{"compound": "SrMg3SnN4", "space_group": "Cm", "system": "neutral Mg vacancy (site 3 of 3), 27-atom cell, from the pure elements", "method": "PBEsol", "defect formation enthalpy ΔHf [eV]": 5.83}
{"compound": "ScHfPt₄Si₂", "space_group": "Amm2", "system": "Hf_Pt⁰ defect (site 2 of 2), 32-atom cell, μi = μi(pure element)", "method": "optB88-vdW", "remark": "doubtful: it includes the strain energy of another functional's geometry", "defect formation enthalpy ΔHf [eV]": 1.62}
{"compound": "MgSc₂HfN₄", "space_group": "P2/m", "system": "Va_Sc⁰ defect (site 2 of 2), 32-atom cell, μi = μi(pure element)", "method": "HSE06", "remark": "doubtful: it includes the strain energy of another functional's geometry", "defect formation enthalpy ΔHf [eV]": 11.52}
{"compound": "Hf2MnRh", "space_group": "P4/mmm", "system": "neutral Rh-on-Mn antisite, 32-atom cell, from the pure elements", "method": "r2SCAN", "defect formation enthalpy ΔHf [eV]": -1.30}
{"compound": "HfNi2Si3", "space_group": "C2/m", "system": "neutral Hf interstitial, 48-atom cell, from the pure elements", "method": "PET-OMat-S (machine-learned potential)", "defect formation enthalpy ΔHf [eV]": 2.45}
{"compound": "Ti₃Pt₃Ge₂Si", "space_group": "Imm2", "system": "Pt_Ge⁰ defect, 36-atom cell, μi = μi(pure element)", "method": "PET-OMat-S (machine-learned potential)", "defect formation enthalpy ΔHf [eV]": 1.69}
{"compound": "Ti10PtSb5", "space_group": "I422", "system": "neutral Ti vacancy (15-fold site), 32-atom cell, from the pure elements", "method": "HSE06", "remark": "doubtful: it includes the strain energy of another functional's geometry", "defect formation enthalpy ΔHf [eV]": 2.11}
{"compound": "SnSi₅C₆", "space_group": "P-4m2", "system": "Hᵢ⁰ defect, 48-atom cell, μi = μi(pure element)", "method": "PBEsol", "defect formation enthalpy ΔHf [eV]": 1.79}